Calculated properties

NbMoN2 (P3m1) / r2SCAN meta-GGA / mean density of states in a window of roughly ±0.2 eV centred on E_F: 0.312 states/eV per atom
ZrMoN2 (P-3m1), +2% uniaxial strain along [0001], other dimensions held / DFT (PBEsol) / mean density of states in a window of roughly ±0.2 eV centred on E_F: 0.297 states/eV per atom / strain energy E_s: 9.228 meV per atom / applied uniaxial stress (σ > 0 for tension): 13.65 GPa
AlCu intermetallic (R-3m) / LAK / mean density of states in a window of roughly ±0.2 eV centred on E_F: 0.307 states/eV per atom / Fermi velocity averaged over the Fermi surface: 9.496 10⁵ m/s
NbPtSe4 (P2/m) / DFT (PBE) / mean density of states in a window of roughly ±0.2 eV centred on E_F: 0.610 states/eV per atom
Ta2S5 (tantalum sulfide) (I4/mmm) / DFT (PBE) / mean density of states in a window of roughly ±0.2 eV centred on E_F: 0.436 states/eV per atom
Ta2W2Mo3 intermetallic (C2/m), -0.8% biaxial strain in the (001) plane / BLYP / mean density of states in a window of roughly ±0.2 eV centred on E_F: 0.469 states/eV per atom
MnCoNi6 intermetallic (P4/mmm), -1.5% uniaxial strain along [001] / WC / mean density of states in a window of roughly ±0.2 eV centred on E_F: 1.147 states/eV per atom / spin polarization near E_F: -66.15 % / maximum site-projected spin moment: 3.272 Bohr magnetons
MoSi2-type AlAu2 (I4/mmm), -3% uniaxial strain along [001], other dimensions held / revPBE / mean density of states in a window of roughly ±0.2 eV centred on E_F: 0.247 states/eV per atom / Fermi velocity averaged over the Fermi surface: 11.32 10⁵ m/s
ordered Mo0.5W0.5N (P-3m1), -3.6% uniaxial strain along [0001], other dimensions held / DFT (PBE) / mean density of states in a window of roughly ±0.2 eV centred on E_F: 0.411 states/eV per atom / Fermi velocity averaged over the Fermi surface: 7.505 10⁵ m/s / strain energy E_s: 33.51 meV per atom / applied uniaxial stress (σ > 0 for tension): -30.52 GPa
CoNi3Al4 intermetallic (P4/mmm), +0.75% biaxial strain in the (001) plane / DFT (PBEsol) / mean density of states in a window of roughly ±0.2 eV centred on E_F: 0.617 states/eV per atom / strain energy E_s: 0.712 meV per atom / half-trace of the in-plane stress tensor (compression negative): 1.352 GPa
Ge3PdPt3Si (Pm), -0.8% biaxial strain in the (010) plane / DFT (PBEsol) / mean density of states in a window of roughly ±0.2 eV centred on E_F: 0.242 states/eV per atom / strain energy E_s: 1.266 meV per atom / half-trace of the in-plane stress tensor (compression negative): -1.524 GPa
TaC (tantalum carbide) (P-6m2), on the lattice of MoC / PBE+SOC / mean density of states in a window of roughly ±0.2 eV centred on E_F: 0.691 states/eV per atom / Fermi velocity averaged over the Fermi surface: 4.205 10⁵ m/s
Ru2CoNiAl4 intermetallic (Cmmm), -1% biaxial strain in the (001) plane / DFT-LDA / mean density of states in a window of roughly ±0.2 eV centred on E_F: 0.478 states/eV per atom
MnCo4Ni3 (P-4m2), +1.6% biaxial strain in the (100) plane, other dimensions held / DFT (PBEsol) / mean density of states in a window of roughly ±0.2 eV centred on E_F: 1.134 states/eV per atom / spin polarization near E_F: -39.90 % / maximum site-projected spin moment: 2.830 Bohr magnetons / strain energy E_s: 7.112 meV per atom / half-trace of the in-plane stress tensor (compression negative): 6.770 GPa
BaVO3 (Pm-3m) / DFT (PBE) / mean density of states in a window of roughly ±0.2 eV centred on E_F: 0.376 states/eV per atom / spin polarization near E_F: 19.51 % / maximum site-projected spin moment: 0.352 Bohr magnetons
Ti4NbN5 (R-3m) / WC / mean density of states in a window of roughly ±0.2 eV centred on E_F: 0.426 states/eV per atom
zinc-blende FeN (F-43m), at 3 GPa / DFT (PBE) (remark: doubtful) / mean density of states in a window of roughly ±0.2 eV centred on E_F: 0.657 states/eV per atom / Fermi velocity averaged over the Fermi surface: 3.621 10⁵ m/s
B1 HfN / revPBE / mean density of states in a window of roughly ±0.2 eV centred on E_F: 0.315 states/eV per atom / Fermi velocity averaged over the Fermi surface: 10.59 10⁵ m/s
As2CCa3Ti (P-6m2), at 2 GPa / DFT (PBEsol) (remark: not the ground state) / mean density of states in a window of roughly ±0.2 eV centred on E_F: 0.566 states/eV per atom / spin polarization near E_F: 9.03 % / maximum site-projected spin moment: 0.874 Bohr magnetons
Ga2AsBi (P-4m2), at 1 GPa / r2SCAN meta-GGA / mean density of states in a window of roughly ±0.2 eV centred on E_F: 0.370 states/eV per atom / Fermi velocity averaged over the Fermi surface: 10.52 10⁵ m/s
CuO (copper oxide), 2D form, on the lattice of SnO / DFT (PBE) / mean density of states in a window of roughly ±0.2 eV centred on E_F: 0.417 states/eV per atom
CSi (Cm), +1.6% uniaxial strain along [010], other dimensions held / GFN1-xTB (tight binding) (remark: doubtful: it relaxed to a cell whose proportions differ from the given one's by over 8%) / mean density of states in a window of roughly ±0.2 eV centred on E_F: 0.316 states/eV per atom / strain energy E_s: 2.281 meV per atom / applied uniaxial stress (σ > 0 for tension): 3.956 GPa
WMo2SnTe8 (tungsten molybdenum tin telluride), 2D form / PBE+D3(BJ) / mean density of states in a window of roughly ±0.2 eV centred on E_F: 0.445 states/eV per atom
CrFeB8 (chromium iron boride) (P2/m), +3% uniaxial strain along [100] / SCAN / mean density of states in a window of roughly ±0.2 eV centred on E_F: 0.138 states/eV per atom